Simulation summary

Compound  Symmetry  System  Theory  Remark  Result
diamond cubic Si  -  chromium interstitial complexed with a substitutional gallium atom (Cr_i–Ga_Si), charge 0, spin 5/2, about C3v symmetry, nucleus: Cr with 9 Si at 2.50 to 2.76 Å and 1 Ga at 2.51 Å, part of the defect and with the most spin  r2SCAN on HSE06 geometries  not checked against measurements  CQ(⁵³Cr) 2.63 MHz
rutile SnO2  P42/mnm  Cr on Sn's site, charge +2, spin 1, about C2v symmetry, nucleus: Cr with 6 O at 1.67 to 2.26 Å, part of the defect and with the most spin  HSE  not checked against measurements  CQ(⁵³Cr) -44.7 MHz; EFG asymmetry parameter η 0.09